DFT results

Compound, Space group, Case, Method, Remark, Result
Y4NbN5(110) surface, #79, 10.6 Å thin film, r2SCAN+SOC, doubtful: it includes the strain energy of another functional's geometry, E_surf 1.83 J/m²
RaI2Br2, #1, -, MS2, doubtful: it includes the strain energy of another functional's geometry, formation energy -1.38 eV atom⁻¹
In2Al4P5Sb, #8, -, HSE06 hybrid DFT, -, theoretical widest band gap in the vicinity of the Fermi level 1.063 eV; theoretical gap between the highest occupied and lowest unoccupied levels 1.063 eV
TiNb2C(10-10) surface, #194, 5.3 Å thin film, HSE06 hybrid DFT, doubtful: it includes the strain energy of another functional's geometry, E_surf 2.60 J/m²
PtPd4Bi, C2/m, -, GGA-PBEsol, -, Debye temperature ΘD from the average sound velocity 222.7 K
YInS2, #160, -, PET-OMat-S (machine-learned potential), -, GH 18.31 GPa; modulus of elasticity (Hill average) 47.46 GPa; Poisson's ratio from the Hill-averaged bulk and shear moduli 0.296; vL (polycrystal) 3.854 km/s; polycrystalline transverse sound velocity 2.073 km/s; Debye temperature ΘD from the average sound velocity 232.3 K
CdZn2S2Te(11-20) surface, #156, 6.1 Å thin film, WC, -, theoretical minimum vertical band gap 1.957 eV
Ag4Al, #12, "Pd_Ag defect, substitution level 1/24", SevenNet-0 (machine-learned potential), -, substitutional energy -0.84 eV